First-principles data

adsorbed O2 on Rh(111) (cyclopentadienyl precoverage 1.3 nm⁻²), 1.57 nm² cell / rev-vdW-DF2 / shortest O-Rh distance (adsorbate O, surface Rh) 1.98 Å / r(O–O) within the adsorbate 1.44 Å